First-principles data

crystal, symmetry, method, interband ε2 (3 eV), interband ε2 (5 eV)
MgRh₅V₄, "P4/mmm, #123", r2SCAN, 21, 8.6